With DFT-HSE06, we obtain for the (110) surface of BaZnP (C2/m) (11.7 Å film) (remark: doubtful: this k-mesh is coarse for a metal) a conduction band minimum below the vacuum level of 2.19 eV.
Calculations on a cobalt-for-molybdenum substitution (Co_Mo) in MoNi3 (P63/mmc) (substitution level 1/6) with optPBE-vdW yield a DOS near E_F (about ±0.4 eV) of 1.016 states/eV per atom, a near-E_F spin polarization of -12.88 %, a net spin magnetisation per cell of 2.744 μB and a maximum local spin moment of 1.710 μB.
Calculations on a cadmium-for-indium substitution (Cd_In) in Sr3InO (Pm-3m) (substitution level 1/8) with DFT-PBEsol yield a DOS near E_F (about ±0.4 eV) of 0.659 states/eV per atom.
Calculations on W substituting for Ca in CaF2 (Pnma) (1 in 8) with mBJ yield a net spin magnetisation per cell of 4 μB and a maximum local spin moment of 3.616 μB.
Calculations on the (100) surface of Cd3S2Te (Imm2) (film thickness 8.5 Å) with r2SCAN+SOC yield an ionization potential of 5.91 eV.
Calculations on TiFe3Al2 (P4/mmm) with PET-OMat-S (machine-learned potential) yield a Hill-averaged shear modulus G_H of 85.73 GPa, a Young's modulus (Voigt–Reuss–Hill average) of 218.3 GPa, a C11 of 244.5 GPa, a C12 of 108.8 GPa, a C13 of 120.2 GPa and a C33 of 258.5 GPa.
With mBEEF, we obtain for a hafnium-for-zirconium substitution (Hf_Zr) in Zr2WGe2 (P4/mbm) (substitution level 1/12) (remark: doubtful: it includes the strain energy of another functional's geometry) a substitution energy E_sub of 0.23 eV.
Calculations on the (001) surface of Sc5Rh6Ga (Immm) (13.3 Å film) with DFT-PBEsol yield a DOS near E_F (about ±0.2 eV) of 0.608 states/eV per atom.
With SCAN0, we obtain for a germanium-for-arsenic substitution (Ge_As) in BaCaAs2 (P-6m2) (substitution level 1/16) a net spin magnetisation per cell of 1 μB and a maximum local spin moment of 0.241 μB.
With optPBE-vdW, we obtain for a (100)-oriented slab of Rh5Ge3 (roughly 14 angstroms thick) a DOS near E_F (about ±0.2 eV) of 0.665 states/eV per atom.
With DFT-r2SCAN, we obtain for KLi2Au3P2 (R-3m) a m_h* (harmonic average over directions) of 0.189 m_0 and a max. Γ phonon freq. (computed cell) of 380.6 cm^-1.
Calculations on the (001) surface of SrCo4Ge6 (I-42m) (8.5 Å film) with DFT-HSE06 yield a calculated minimum direct band gap of 0.213 eV.
With DFT-r2SCAN, we obtain for the (11-20) surface of alpha-MoB2 (P6/mmm) (4.5 Å film) a specific surface energy of 2.33 J m⁻².
Calculations on the (100) surface of LaRhGa (P4/nmm) (film thickness 10.7 Å) with mBEEF (remark: doubtful: it includes the strain energy of another functional's geometry) yield a specific surface energy of 0.98 J m⁻².
With r2SCAN+SOC, we obtain for Si substituting for Sb in PdPt2Sb2 (R-3m) (1 in 14) (remark: doubtful: it includes the strain energy of another functional's geometry) a substitution energy E_sub of -0.26 eV.
With DFT-r2SCAN, we obtain for Hf6Zr2N (Fm-3m) a cell parameter a of 9.010 angstrom.